amorphous ternary oxide containing gallium and zinc in a mole ratio of 5 to 1, H atom (neighbours Ga at 1.67 Å (which has 3 O), Ga at 1.69 Å (3 O); nearest O at 2.78 and 2.79 Å) at an O vacancy holding one H (charge +1; as H on metal; the missing O was bonded to 3 Ga; nearest metals Ga at 1.7 Å, Ga at 1.8 Å, Ga at 2.6 Å, Ga at 3.3 Å and Ga at 3.4 Å) by r²SCAN (remark: such values missed their lab check, which had only other elements; a learned potential made the glass; includes a lasting rearrangement of the glass) => C_Q (e²qQ/h) of ²H 0.080 MHz, η_Q 0.28